Relaxed structures from a DFT study of an As vacancy near the interface of pseudomorphic Al0.25Ga0.75As on GaAs(001)

They can include metastable forms and reference structures, such as a clean host or a free molecule. Learned potentials proposed many of the starting structures, and made any amorphous part.

A periodic cell (Al12As95Ga84, charge +1), relaxed in r2SCAN:
191
Lattice="11.3359 0 0 0 11.3359 0 0 0 34.0223" pbc="T T T"
As 1.419 1.404 0.706
As 7.086 1.406 0.703
As 4.258 4.244 0.703
As 9.925 4.245 0.704
As 1.418 7.074 0.703
As 7.087 7.073 0.704
As 4.256 9.912 0.705
As 9.926 9.912 0.704
Ga 0.001 2.82 2.121
Ga 5.67 2.82 2.122
Ga 2.835 5.655 2.119
Ga 8.503 5.653 2.124
Ga 0.001 8.488 2.123
Ga 5.669 8.488 2.121
Ga 2.836 11.32 2.127
Ga 8.503 11.323 2.119
As 4.256 1.398 3.545
As 9.921 1.399 3.543
As 1.42 4.234 3.54
As 7.087 4.232 3.547
As 4.255 7.065 3.542
As 9.924 7.066 3.545
As 7.088 9.902 3.54
As 1.419 9.896 3.551
Ga 2.834 2.814 4.954
Ga 8.502 2.808 4.96
Ga 0.002 5.644 4.957
Ga 5.665 5.644 4.959
Ga 2.836 8.47 4.962
Ga 8.502 8.482 4.953
Ga 5.673 11.313 4.957
Ga 11.334 11.315 4.958
As 1.419 1.395 6.376
As 7.089 1.387 6.389
As 4.252 4.221 6.384
As 9.925 4.223 6.379
As 1.425 7.042 6.391
As 7.086 7.061 6.375
As 4.255 9.893 6.377
As 9.917 9.894 6.381
Ga 0 2.802 7.794
Ga 5.663 2.799 7.797
Ga 2.832 5.613 7.817
Ga 8.498 5.636 7.78
Ga 0.008 8.475 7.78
Ga 5.665 8.469 7.788
Ga 2.838 11.312 7.786
Ga 8.503 11.304 7.806
As 4.245 1.381 9.227
As 9.932 1.383 9.226
As 7.087 4.217 9.207
As 4.25 7.053 9.215
As 9.928 7.051 9.194
As 1.419 9.896 9.203
As 7.064 9.893 9.226
As 1.432 4.164 9.256
Ga 8.503 2.802 10.619
Ga 5.663 5.624 10.616
Ga 11.325 5.61 10.597
Ga 2.858 8.51 10.609
Ga 8.49 8.452 10.592
Ga 0.051 11.332 10.637
Ga 2.826 2.715 10.716
Ga 5.639 11.308 10.658
As 7.081 1.394 12.045
As 4.242 4.217 12.048
As 9.937 4.2 12.042
As 1.456 7.039 12.005
As 7.103 7.035 12.021
As 9.896 9.936 12.015
As 4.224 9.889 12.098
As 1.469 1.229 12.212
Ga 11.093 8.233 13.197
Ga 0.053 2.799 13.442
Ga 8.487 5.603 13.436
Ga 5.686 8.452 13.413
Ga 5.637 2.785 13.454
Ga 2.859 5.648 13.477
Ga 8.463 11.305 13.476
Ga 2.759 10.974 13.817
As 9.898 1.437 14.839
As 4.217 1.365 14.88
As 7.041 4.244 14.865
As 1.415 4.253 14.87
As 4.225 7.139 14.854
As 9.882 7.051 14.895
As 7.039 9.917 14.87
Ga 2.774 8.875 15.932
Ga 5.679 0.049 16.319
Ga 2.86 2.854 16.262
Ga 8.495 2.886 16.305
Ga 0.055 5.711 16.3
Ga 5.644 5.711 16.282
Ga 8.466 8.531 16.264
Ga 11.146 0.234 16.501
As 1.481 7.279 17.525
As 1.456 1.467 17.729
As 7.1 1.46 17.712
As 4.249 4.285 17.688
As 9.938 4.301 17.691
As 7.083 7.103 17.692
As 9.904 9.909 17.708
As 4.227 9.951 17.652
Ga 2.834 5.786 19.021
Ga 2.858 0.003 19.131
Ga 8.495 0.047 19.14
Ga 5.668 2.876 19.124
Ga 11.329 2.895 19.14
Ga 8.508 5.699 19.121
Ga 0.05 8.512 19.092
Ga 5.645 8.526 19.084
As 4.252 1.455 20.53
As 9.927 1.454 20.54
As 1.441 4.339 20.483
As 7.093 4.282 20.534
As 4.244 7.123 20.516
As 9.934 7.125 20.512
As 1.421 9.943 20.534
As 7.072 9.939 20.513
Al 5.67 0.031 21.944
Ga 2.837 2.892 21.935
Al 0.005 5.704 21.937
Al 5.666 5.702 21.937
Ga 8.507 8.533 21.944
Al 0.008 0.029 21.951
Ga 8.502 2.865 21.969
Ga 2.836 8.53 21.962
As 1.422 1.457 23.35
As 7.084 1.436 23.366
As 4.26 4.288 23.361
As 9.933 4.286 23.36
As 1.417 7.106 23.366
As 7.087 7.11 23.354
As 4.261 9.949 23.363
As 9.924 9.95 23.361
Ga 2.838 0.033 24.781
Ga 8.505 0.021 24.792
Ga 0.004 2.859 24.788
Ga 5.668 2.858 24.788
Ga 2.836 5.691 24.792
Ga 8.505 5.693 24.784
Ga 0.001 8.525 24.788
Ga 5.674 8.525 24.788
As 4.254 1.439 26.205
As 9.924 1.439 26.203
As 1.424 4.268 26.207
As 7.092 4.27 26.202
As 4.256 7.106 26.204
As 9.921 7.106 26.204
As 1.423 9.942 26.198
As 7.092 9.935 26.207
Al 0.003 0.015 27.62
Al 5.67 0.015 27.621
Ga 2.836 2.849 27.635
Ga 8.504 2.849 27.632
Al 0.002 5.683 27.621
Al 5.671 5.682 27.62
Ga 2.837 8.52 27.629
Ga 8.505 8.516 27.635
As 1.417 1.422 29.044
As 7.086 1.423 29.043
As 4.261 4.265 29.044
As 9.928 4.265 29.043
As 1.418 7.093 29.041
As 7.085 7.09 29.044
As 4.259 9.934 29.043
As 9.929 9.934 29.043
Ga 2.836 0.005 30.466
Ga 8.504 0.005 30.466
Ga 0.002 2.839 30.466
Ga 5.67 2.839 30.466
Ga 2.836 5.674 30.465
Ga 8.504 5.673 30.466
Ga 0.003 8.508 30.465
Ga 5.67 8.507 30.466
As 4.255 1.418 31.887
As 9.923 1.418 31.887
As 1.422 4.251 31.887
As 7.09 4.251 31.887
As 4.254 7.087 31.887
As 9.923 7.087 31.886
As 1.422 9.919 31.887
As 7.09 9.919 31.887
Ga 2.836 2.829 33.309
Ga 8.504 2.83 33.308
Al 0.001 5.664 33.301
Al 5.67 5.664 33.301
Ga 2.836 8.498 33.308
Ga 8.504 8.497 33.308
Al 0.002 11.332 33.302
Al 5.669 11.331 33.302

A periodic cell (Al12As95Ga84, charge +1), relaxed in r2SCAN:
191
Lattice="11.3359 0 0 0 11.3359 0 0 0 34.0223" pbc="T T T"
As 1.413 1.413 0.701
As 7.081 1.416 0.7
As 4.253 4.254 0.7
As 9.92 4.254 0.7
As 1.415 7.085 0.701
As 7.082 7.082 0.7
As 4.251 9.921 0.701
As 9.922 9.923 0.701
Ga 8.501 0.001 2.118
Ga 5.667 2.835 2.12
Ga 11.334 2.835 2.118
Ga 2.834 5.668 2.118
Ga 8.501 5.668 2.12
Ga 0.002 8.505 2.121
Ga 5.667 8.502 2.118
Ga 2.83 11.334 2.121
As 4.248 1.414 3.535
As 9.917 1.418 3.538
As 1.416 4.252 3.535
As 7.084 4.252 3.54
As 4.252 7.083 3.538
As 9.921 7.087 3.535
As 7.084 9.92 3.535
As 1.416 9.92 3.55
Ga 2.831 2.832 4.947
Ga 0.002 5.671 4.948
Ga 8.504 8.505 4.947
Ga 5.664 11.334 4.948
Ga 11.329 0.006 4.96
Ga 8.502 2.834 4.954
Ga 5.667 5.669 4.955
Ga 2.839 8.496 4.959
As 1.413 1.425 6.377
As 7.077 1.415 6.368
As 4.248 4.244 6.368
As 9.921 4.258 6.368
As 1.419 7.077 6.377
As 7.092 7.088 6.368
As 4.258 9.916 6.377
As 9.91 9.922 6.377
Ga 8.482 0 7.79
Ga 5.663 2.83 7.783
Ga -0.001 2.853 7.79
Ga 2.833 5.649 7.79
Ga 8.505 5.672 7.783
Ga 0.007 8.51 7.779
Ga 5.686 8.502 7.79
Ga 2.826 11.329 7.779
As 4.242 1.409 9.2
As 9.9 1.436 9.185
As 1.417 4.251 9.241
As 7.084 4.251 9.198
As 4.269 7.067 9.185
As 9.926 7.093 9.2
As 1.416 9.919 9.206
As 7.084 9.919 9.241
Ga 5.631 0.001 10.638
Ga 11.31 0.026 10.583
Ga 2.834 2.798 10.638
Ga 8.493 2.843 10.616
Ga -0.001 5.704 10.638
Ga 5.676 5.66 10.616
Ga 2.859 8.477 10.583
Ga 8.537 8.502 10.638
As 7.072 1.413 12.032
As 4.247 4.24 12.032
As 9.922 4.263 12.032
As 7.096 7.089 12.032
As 1.398 1.362 12.053
As 1.435 7.14 12.053
As 4.195 9.901 12.053
As 9.973 9.938 12.053
Ga 0.021 2.846 13.415
Ga 5.604 2.771 13.448
Ga 2.812 5.657 13.415
Ga 8.566 5.733 13.448
Ga 5.679 8.524 13.415
Ga 8.49 11.314 13.415
Ga 0.343 8.846 13.51
Ga 2.49 10.993 13.512
As 4.104 1.272 14.79
As 9.889 1.447 14.815
As 7.085 4.251 14.819
As 4.279 7.057 14.816
As 10.065 7.233 14.79
As 1.417 4.251 14.857
As 7.085 9.919 14.857
Ga 5.644 0.022 16.219
Ga 2.855 2.811 16.222
Ga 11.314 5.692 16.219
Ga 8.525 8.481 16.222
Ga 8.473 2.863 16.283
Ga 5.696 5.64 16.28
Ga 11.128 0.208 16.453
Ga 3.043 8.293 16.46
As 1.449 1.431 17.698
As 7.062 1.415 17.67
As 4.252 4.232 17.67
As 9.921 4.274 17.67
As 1.382 7.069 17.698
As 7.104 7.085 17.67
As 9.905 9.888 17.698
As 4.267 9.954 17.698
Ga 8.48 0.02 19.11
Ga 5.667 2.834 19.109
Ga 11.316 2.856 19.11
Ga 2.853 5.646 19.111
Ga 8.502 5.669 19.11
Ga 0.011 8.514 19.144
Ga 5.69 8.483 19.111
Ga 2.821 11.324 19.144
As 4.249 1.421 20.529
As 9.91 1.426 20.521
As 1.419 4.248 20.526
As 7.087 4.249 20.524
As 4.254 7.082 20.521
As 9.915 7.087 20.529
As 7.088 9.917 20.526
As 1.419 9.917 20.556
Al 5.666 0.001 21.947
Al -0.001 5.67 21.947
Al 5.671 5.665 21.945
Al 11.326 0.011 21.952
Ga 2.835 2.832 21.965
Ga 8.496 2.839 21.962
Ga 2.844 8.492 21.971
Ga 8.504 8.501 21.965
As 1.408 1.416 23.368
As 7.08 1.413 23.365
As 4.255 4.257 23.365
As 9.923 4.256 23.365
As 1.414 7.077 23.368
As 7.079 7.08 23.365
As 4.259 9.922 23.368
As 9.92 9.928 23.368
Ga 2.833 0 24.792
Ga 8.499 0.002 24.796
Ga 5.667 2.834 24.793
Ga 11.334 2.837 24.796
Ga 2.835 5.666 24.796
Ga 8.502 5.669 24.793
Ga 0 8.503 24.791
Ga 5.67 8.501 24.796
As 4.248 1.419 26.206
As 9.916 1.42 26.209
As 1.418 4.25 26.21
As 7.086 4.25 26.206
As 4.249 7.087 26.209
As 9.917 7.088 26.206
As 1.418 9.918 26.207
As 7.086 9.918 26.21
Al -0.001 0.001 27.623
Al 5.666 0.001 27.624
Ga 2.833 2.833 27.638
Ga 8.501 2.835 27.638
Al -0.001 5.67 27.624
Al 5.668 5.668 27.624
Ga 2.834 8.502 27.638
Ga 8.502 8.502 27.638
As 1.412 1.413 29.045
As 7.079 1.413 29.044
As 4.255 4.255 29.044
As 9.923 4.257 29.044
As 1.412 7.081 29.045
As 7.081 7.081 29.044
As 4.255 9.924 29.045
As 9.923 9.924 29.045
Ga 2.833 0 30.468
Ga 8.501 0.001 30.468
Ga -0.001 2.835 30.468
Ga 5.667 2.834 30.468
Ga 2.833 5.668 30.468
Ga 8.502 5.669 30.468
Ga 0 8.503 30.468
Ga 5.668 8.502 30.468
As 4.249 1.418 31.886
As 9.917 1.419 31.885
As 1.417 4.25 31.887
As 7.085 4.25 31.885
As 4.25 7.086 31.885
As 9.918 7.087 31.886
As 1.417 9.918 31.886
As 7.085 9.918 31.887
Al -0.001 0.001 33.299
Al 5.666 0 33.301
Ga 2.833 2.833 33.309
Ga 8.501 2.835 33.308
Al 0 5.669 33.301
Al 5.668 5.668 33.3
Ga 2.834 8.502 33.307
Ga 8.502 8.502 33.309

A periodic cell (Al12As95Ga84, charge +2, net moment 1 μB), relaxed in r2SCAN:
191
Lattice="11.3359 0 0 0 11.3359 0 0 0 34.0223" pbc="T T T"
As 1.415 1.415 0.695
As 7.082 1.416 0.695
As 4.253 4.254 0.695
As 9.92 4.254 0.695
As 1.414 7.084 0.695
As 7.082 7.083 0.695
As 4.252 9.922 0.695
As 9.921 9.921 0.695
Ga 2.834 0.001 2.107
Ga 8.502 0.001 2.105
Ga -0.001 2.834 2.105
Ga 5.668 2.835 2.106
Ga 2.833 5.669 2.105
Ga 8.501 5.668 2.106
Ga 5.667 8.502 2.105
Ga 11.334 8.502 2.106
As 4.252 1.418 3.528
As 9.918 1.417 3.527
As 1.416 4.252 3.525
As 7.084 4.252 3.528
As 4.251 7.085 3.527
As 9.918 7.084 3.528
As 1.416 9.92 3.528
As 7.084 9.92 3.525
Ga 5.671 0.001 4.93
Ga 11.334 0.001 4.931
Ga 2.834 2.838 4.929
Ga 8.502 2.834 4.931
Ga 5.667 5.669 4.932
Ga 11.334 5.665 4.93
Ga 2.834 8.502 4.93
Ga 8.498 8.502 4.929
As 1.416 1.422 6.353
As 7.085 1.418 6.358
As 4.251 4.252 6.358
As 9.918 4.251 6.358
As 1.417 7.081 6.354
As 7.084 7.085 6.358
As 4.254 9.919 6.353
As 9.914 9.92 6.354
Ga 2.842 0.009 7.747
Ga 11.327 8.494 7.748
Ga 8.503 0.003 7.759
Ga 5.672 2.839 7.76
Ga 11.333 2.832 7.758
Ga 2.836 5.671 7.758
Ga 8.497 5.664 7.76
Ga 5.665 8.5 7.758
As 4.252 1.42 9.186
As 9.917 1.419 9.191
As 1.416 4.252 9.187
As 7.084 4.252 9.193
As 4.251 7.084 9.191
As 9.916 7.084 9.188
As 1.417 9.92 9.159
As 7.084 9.919 9.187
Ga 5.683 0.018 10.586
Ga 8.501 2.836 10.597
Ga 2.851 2.851 10.586
Ga 5.668 5.668 10.597
Ga 11.318 5.653 10.587
Ga 2.821 8.515 10.561
Ga 8.486 8.485 10.587
Ga 0.012 11.324 10.56
As 1.383 1.43 12.012
As 7.089 1.42 12.03
As 9.916 4.247 12.031
As 4.253 4.257 12.03
As 1.45 7.074 12.013
As 7.08 7.084 12.031
As 4.262 9.886 12.013
As 9.906 9.953 12.012
Ga 3.058 0.226 13.238
Ga 11.113 8.28 13.24
Ga 5.686 2.853 13.433
Ga 8.483 5.651 13.433
Ga 8.483 0.003 13.459
Ga 11.333 2.853 13.459
Ga 2.836 5.65 13.459
Ga 5.685 8.5 13.46
As 4.275 1.443 14.91
As 9.931 1.404 14.855
As 1.417 4.251 14.872
As 7.085 4.251 14.879
As 4.236 7.099 14.856
As 9.894 7.062 14.91
As 7.085 9.919 14.872
Ga 8.505 2.831 16.311
Ga 2.824 2.857 16.306
Ga 0.009 5.646 16.302
Ga 5.664 5.672 16.308
Ga 8.479 8.511 16.305
Ga 5.69 11.327 16.302
Ga 11.267 0.07 16.393
Ga 2.904 8.432 16.399
As 1.442 1.416 17.719
As 7.085 1.418 17.713
As 4.254 4.255 17.713
As 9.918 4.251 17.713
As 1.389 7.083 17.72
As 7.081 7.082 17.713
As 4.253 9.947 17.72
As 9.92 9.894 17.719
Ga 8.498 0.013 19.147
Ga 5.67 2.836 19.146
Ga 11.323 2.838 19.147
Ga 2.846 5.664 19.148
Ga 8.5 5.666 19.145
Ga 5.672 8.49 19.148
Ga 2.834 0.001 19.17
Ga -0.001 8.502 19.17
As 1.42 4.247 20.547
As 7.089 9.916 20.547
As 4.253 1.425 20.556
As 9.917 1.419 20.553
As 7.087 4.249 20.551
As 4.246 7.09 20.553
As 9.911 7.083 20.556
As 1.42 9.916 20.563
Al 5.67 0.002 21.972
Al 11.334 0.002 21.977
Ga 2.836 2.836 21.992
Ga 8.499 2.837 21.991
Al 5.669 5.667 21.972
Al 11.334 5.666 21.972
Ga 2.835 8.501 21.997
Ga 8.5 8.5 21.992
As 1.411 1.415 23.386
As 7.081 1.412 23.386
As 4.256 4.258 23.386
As 9.924 4.255 23.386
As 1.411 7.077 23.386
As 7.078 7.08 23.386
As 4.258 9.925 23.385
As 9.921 9.925 23.386
Ga 2.835 0.002 24.811
Ga 8.501 0.001 24.815
Ga -0.001 2.835 24.814
Ga 5.668 2.835 24.812
Ga 2.834 5.668 24.814
Ga 8.502 5.668 24.812
Ga 5.668 8.502 24.814
Ga 11.334 8.501 24.812
As 4.249 1.42 26.221
As 9.917 1.419 26.222
As 1.418 4.25 26.222
As 7.086 4.25 26.221
As 4.248 7.087 26.222
As 9.916 7.087 26.221
As 1.419 9.917 26.219
As 7.086 9.918 26.222
Al 0 0 27.634
Al 5.667 0.001 27.635
Ga 2.834 2.834 27.649
Ga 8.502 2.835 27.649
Al -0.001 5.669 27.635
Al 5.668 5.668 27.635
Ga 2.833 8.503 27.648
Ga 8.502 8.502 27.649
As 1.412 1.413 29.052
As 7.08 1.413 29.052
As 4.255 4.256 29.052
As 9.923 4.256 29.052
As 1.412 7.081 29.052
As 7.08 7.081 29.052
As 4.255 9.924 29.052
As 9.923 9.924 29.052
Ga 2.833 0.001 30.471
Ga 8.502 0.001 30.471
Ga -0.001 2.834 30.47
Ga 5.667 2.835 30.471
Ga 2.833 5.669 30.471
Ga 8.501 5.668 30.471
Ga -0.001 8.502 30.471
Ga 5.667 8.502 30.471
As 4.25 1.418 31.887
As 9.918 1.418 31.887
As 1.417 4.251 31.887
As 7.085 4.251 31.887
As 4.25 7.087 31.887
As 9.918 7.086 31.887
As 1.417 9.919 31.887
As 7.085 9.919 31.887
Al 0 0 33.296
Al 5.667 0.001 33.296
Ga 2.834 2.835 33.302
Ga 8.501 2.835 33.302
Al -0.001 5.669 33.296
Al 5.667 5.669 33.296
Ga 2.833 8.503 33.302
Ga 8.501 8.502 33.302

A periodic cell (Al12As95Ga84, charge +3), relaxed in r2SCAN:
191
Lattice="11.3359 0 0 0 11.3359 0 0 0 34.0223" pbc="T T T"
As 1.415 1.415 0.69
As 7.083 1.416 0.69
As 4.253 4.253 0.69
As 9.92 4.253 0.69
As 1.414 7.084 0.69
As 7.083 7.083 0.69
As 4.252 9.922 0.69
As 9.921 9.921 0.69
Ga 2.835 0.002 2.096
Ga 8.502 0.001 2.094
Ga -0.001 2.834 2.094
Ga 5.668 2.835 2.095
Ga 2.834 5.669 2.094
Ga 8.501 5.668 2.095
Ga 5.667 8.502 2.094
Ga 11.334 8.501 2.096
As 4.252 1.418 3.518
As 9.918 1.418 3.517
As 1.416 4.252 3.514
As 7.084 4.252 3.518
As 4.251 7.085 3.517
As 9.918 7.084 3.518
As 1.416 9.92 3.516
As 7.084 9.92 3.514
Ga 0 0.001 4.913
Ga 5.672 0.002 4.913
Ga 2.835 2.839 4.912
Ga 8.502 2.835 4.914
Ga 5.668 5.669 4.915
Ga 11.334 5.664 4.913
Ga 2.833 8.503 4.912
Ga 8.497 8.501 4.912
As 1.416 1.422 6.337
As 7.085 1.42 6.344
As 4.252 4.252 6.344
As 9.916 4.251 6.344
As 1.417 7.082 6.337
As 7.084 7.084 6.344
As 4.254 9.919 6.337
As 9.915 9.92 6.337
Ga 2.845 0.012 7.723
Ga 8.507 0.005 7.733
Ga 5.673 2.841 7.739
Ga 11.332 2.83 7.733
Ga 2.838 5.674 7.733
Ga 8.496 5.663 7.739
Ga 5.662 8.499 7.733
Ga 11.324 8.492 7.723
As 1.417 9.92 9.136
As 4.253 1.421 9.171
As 9.916 1.421 9.175
As 1.417 4.252 9.16
As 7.085 4.252 9.18
As 4.253 7.083 9.175
As 9.915 7.083 9.171
As 7.084 9.92 9.16
Ga 2.819 8.517 10.527
Ga 0.014 11.322 10.527
Ga 5.693 0.019 10.554
Ga 8.501 2.835 10.577
Ga 2.852 2.861 10.554
Ga 11.317 5.643 10.554
Ga 5.668 5.668 10.577
Ga 8.475 8.484 10.554
As 1.379 1.438 11.988
As 7.089 1.42 12.017
As 9.916 4.247 12.017
As 4.253 4.257 12.017
As 1.454 7.065 11.988
As 7.08 7.084 12.017
As 4.271 9.882 11.988
As 9.898 9.958 11.988
Ga 3.125 0.293 13.144
Ga 11.043 8.211 13.144
Ga 0.007 2.867 13.442
Ga 5.687 2.854 13.418
Ga 2.826 5.637 13.442
Ga 8.482 5.649 13.418
Ga 5.699 8.511 13.442
Ga 8.469 11.329 13.442
As 9.897 1.44 14.833
As 4.27 7.066 14.834
As 4.274 1.442 14.905
As 1.417 4.251 14.868
As 7.085 4.252 14.866
As 9.895 7.063 14.905
As 7.085 9.919 14.868
Ga 2.83 2.87 16.296
Ga 8.481 2.855 16.316
Ga 0.003 5.633 16.293
Ga 5.686 5.649 16.313
Ga 8.466 8.506 16.296
Ga 5.702 11.333 16.293
Ga 11.048 0.288 16.592
Ga 3.119 8.216 16.596
As 1.458 1.438 17.744
As 7.08 1.42 17.721
As 4.256 4.251 17.721
As 9.915 4.255 17.721
As 1.372 7.062 17.745
As 7.085 7.08 17.721
As 9.898 9.878 17.744
As 4.274 9.963 17.745
Ga 8.478 0.017 19.18
Ga 5.668 2.836 19.161
Ga 11.319 2.858 19.18
Ga 2.849 5.644 19.181
Ga 8.5 5.667 19.161
Ga 0.01 8.513 19.209
Ga 5.691 8.487 19.181
Ga 2.822 11.325 19.209
As 4.25 1.426 20.566
As 9.913 1.422 20.566
As 1.42 4.247 20.578
As 7.088 4.247 20.56
As 4.249 7.087 20.566
As 9.91 7.085 20.566
As 1.421 9.915 20.597
As 7.089 9.916 20.578
Al 5.664 0.005 21.995
Al 11.327 0.008 22.002
Ga 2.838 2.831 22.02
Ga 8.497 2.839 22.012
Al 5.672 5.663 21.988
Al 11.331 5.672 21.995
Ga 2.844 8.492 22.028
Ga 8.505 8.498 22.02
As 1.409 1.414 23.402
As 7.08 1.413 23.398
As 4.258 4.258 23.398
As 9.922 4.256 23.398
As 1.411 7.076 23.402
As 7.078 7.077 23.398
As 4.26 9.924 23.402
As 9.922 9.926 23.402
Ga 2.834 0 24.83
Ga 8.499 0.002 24.832
Ga 5.668 2.835 24.83
Ga 11.334 2.837 24.832
Ga 2.835 5.665 24.833
Ga 8.501 5.668 24.83
Ga -0.001 8.502 24.831
Ga 5.67 8.501 24.832
As 4.249 1.42 26.23
As 9.915 1.42 26.231
As 1.419 4.248 26.233
As 7.087 4.249 26.231
As 4.248 7.087 26.231
As 9.916 7.087 26.23
As 1.419 9.917 26.23
As 7.087 9.917 26.233
Al -0.001 0.001 27.644
Al 5.667 0 27.645
Al -0.001 5.669 27.645
Al 5.668 5.668 27.645
Ga 2.834 2.833 27.662
Ga 8.501 2.835 27.662
Ga 2.834 8.502 27.661
Ga 8.502 8.502 27.662
As 1.412 1.412 29.057
As 7.08 1.413 29.057
As 4.255 4.256 29.057
As 9.923 4.256 29.057
As 1.412 7.081 29.057
As 7.08 7.08 29.057
As 4.255 9.924 29.057
As 9.923 9.924 29.057
Ga 2.833 0 30.475
Ga 8.502 0 30.475
Ga -0.001 2.834 30.475
Ga 5.668 2.834 30.475
Ga 2.833 5.668 30.475
Ga 8.502 5.668 30.475
Ga 0 8.502 30.475
Ga 5.668 8.502 30.475
As 4.25 1.418 31.887
As 9.918 1.418 31.887
As 1.417 4.251 31.887
As 7.085 4.251 31.887
As 4.25 7.086 31.887
As 9.918 7.086 31.887
As 1.417 9.918 31.887
As 7.085 9.918 31.887
Al 0 0 33.293
Al 5.668 0.001 33.293
Ga 2.834 2.835 33.299
Ga 8.502 2.835 33.298
Al -0.001 5.669 33.293
Al 5.668 5.669 33.293
Ga 2.833 8.503 33.299
Ga 8.501 8.502 33.299

A periodic cell (Al12As95Ga84, net moment 1 μB), relaxed in r2SCAN:
191
Lattice="11.3359 0 0 0 11.3359 0 0 0 34.0223" pbc="T T T"
As 1.411 1.413 0.701
As 7.08 1.413 0.701
As 4.25 4.253 0.701
As 9.918 4.252 0.701
As 1.411 7.081 0.701
As 7.079 7.081 0.701
As 4.25 9.92 0.701
As 9.918 9.92 0.7
Ga 5.665 2.833 2.12
Ga 11.332 2.831 2.121
Ga 2.83 5.667 2.121
Ga 8.498 5.666 2.121
Ga 5.663 8.501 2.121
Ga 11.331 8.499 2.12
Ga 2.83 11.334 2.122
Ga 8.499 11.334 2.121
As 4.248 1.416 3.538
As 9.916 1.414 3.541
As 1.413 4.25 3.538
As 7.081 4.25 3.54
As 4.247 7.084 3.541
As 9.915 7.083 3.54
As 1.411 9.917 3.54
As 7.08 9.918 3.538
Ga 5.664 -0.001 4.955
Ga 2.831 2.833 4.955
Ga 8.499 2.833 4.957
Ga 5.664 5.668 4.957
Ga 11.331 5.664 4.956
Ga 2.827 8.5 4.958
Ga 8.495 8.5 4.956
Ga 11.331 11.332 4.959
As 1.414 1.416 6.374
As 7.081 1.416 6.374
As 9.915 4.25 6.377
As 4.247 4.25 6.375
As 1.41 7.079 6.377
As 7.08 7.085 6.377
As 4.246 9.919 6.373
As 9.91 9.915 6.377
Ga 2.831 0.001 7.79
Ga 8.496 0 7.794
Ga 5.67 2.839 7.791
Ga 11.334 2.831 7.793
Ga 2.831 5.665 7.794
Ga 8.499 5.668 7.795
Ga 5.66 8.503 7.792
Ga 11.321 8.49 7.794
As 4.251 1.421 9.21
As 9.915 1.417 9.21
As 1.406 4.255 9.216
As 7.083 4.252 9.214
As 4.246 7.084 9.211
As 9.908 7.077 9.223
As 1.41 9.914 9.196
As 7.082 9.912 9.213
Ga 5.687 0.017 10.62
Ga 8.503 2.836 10.632
Ga 2.847 2.857 10.621
Ga 5.666 5.671 10.632
Ga 2.79 8.474 10.616
Ga 8.499 8.498 10.649
Ga 11.305 11.297 10.614
Ga 11.33 5.673 10.654
As 1.373 1.427 12.019
As 4.259 9.878 12.02
As 7.098 1.417 12.06
As 9.918 4.237 12.062
As 4.246 4.27 12.061
As 1.387 7.11 12.074
As 7.068 7.085 12.062
As 9.931 9.897 12.065
Ga 3.057 0.226 13.242
Ga 8.541 0 13.467
Ga 11.319 2.82 13.509
Ga 5.693 2.864 13.456
Ga 2.828 5.712 13.469
Ga 8.503 5.671 13.468
Ga 5.653 8.488 13.509
Ga 0.101 8.623 13.598
As 10.064 1.261 14.92
As 4.275 1.443 14.914
As 1.415 4.265 14.873
As 7.091 4.256 14.895
As 9.929 7.098 14.857
As 4.098 7.229 14.921
As 7.101 9.917 14.873
Ga 2.498 8.839 16.221
Ga 0.349 10.97 16.192
Ga 2.795 2.841 16.311
Ga 8.565 2.768 16.279
Ga 5.604 5.728 16.278
Ga 11.32 5.684 16.285
Ga 8.517 8.485 16.291
Ga 5.679 11.3 16.305
As 1.412 1.359 17.674
As 7.092 1.41 17.69
As 9.923 4.241 17.691
As 4.246 4.258 17.69
As 1.397 7.13 17.67
As 7.072 7.084 17.693
As 4.21 9.924 17.686
As 9.971 9.902 17.665
Ga 2.86 0.029 19.13
Ga 0.003 2.81 19.091
Ga 5.674 2.839 19.109
Ga 2.833 5.699 19.086
Ga 8.493 5.657 19.106
Ga 5.65 8.502 19.098
Ga 11.31 8.476 19.132
Ga 8.537 11.333 19.082
As 4.265 1.436 20.549
As 9.924 1.413 20.528
As 7.086 4.247 20.535
As 1.42 4.253 20.502
As 4.244 7.092 20.53
As 9.899 7.068 20.546
As 1.419 9.918 20.522
As 7.097 9.919 20.503
Al 0 5.655 21.938
Al 5.663 5.67 21.941
Al 0.007 11.329 21.94
Al 5.685 11.335 21.936
Ga 8.505 2.828 21.954
Ga 2.834 2.851 21.95
Ga 2.826 8.509 21.952
Ga 8.49 8.501 21.952
As 1.414 1.418 23.36
As 7.086 1.41 23.37
As 9.924 4.249 23.368
As 4.254 4.261 23.371
As 1.411 7.076 23.361
As 7.074 7.081 23.368
As 4.261 9.924 23.359
As 9.92 9.921 23.362
Ga 2.837 0.003 24.778
Ga 0.001 2.829 24.788
Ga 5.668 2.833 24.785
Ga 2.831 5.672 24.789
Ga 8.501 5.667 24.784
Ga 5.664 8.503 24.788
Ga 11.334 8.499 24.782
Ga 8.506 11.333 24.789
As 4.249 1.418 26.206
As 9.919 1.416 26.211
As 1.417 4.249 26.208
As 7.085 4.249 26.207
As 4.247 7.088 26.211
As 9.916 7.085 26.206
As 1.419 9.918 26.201
As 7.085 9.916 26.208
Al 5.667 -0.001 27.619
Ga 2.833 2.833 27.63
Ga 8.501 2.833 27.631
Al 5.666 5.667 27.619
Al 11.334 5.667 27.619
Ga 2.83 8.504 27.63
Ga 8.501 8.5 27.631
Al 0.002 11.333 27.619
As 1.412 1.411 29.044
As 7.079 1.412 29.044
As 4.254 4.254 29.044
As 9.921 4.254 29.044
As 1.41 7.081 29.043
As 7.079 7.08 29.044
As 4.253 9.923 29.044
As 9.922 9.921 29.043
Ga 2.832 -0.001 30.465
Ga 5.666 2.833 30.465
Ga 11.334 2.832 30.464
Ga 2.832 5.667 30.463
Ga 8.5 5.667 30.465
Ga 5.665 8.501 30.464
Ga 11.333 8.5 30.465
Ga 8.5 11.334 30.463
As 4.248 1.417 31.887
As 9.916 1.416 31.886
As 1.415 4.249 31.886
As 7.083 4.249 31.886
As 4.247 7.085 31.886
As 9.915 7.084 31.887
As 1.415 9.917 31.886
As 7.083 9.917 31.885
Ga 2.831 2.833 33.308
Ga 8.499 2.832 33.307
Al 5.665 5.667 33.3
Al 11.333 5.666 33.3
Ga 2.831 8.5 33.307
Ga 8.498 8.501 33.307
Al 5.665 11.335 33.3
Al 11.333 11.334 33.3
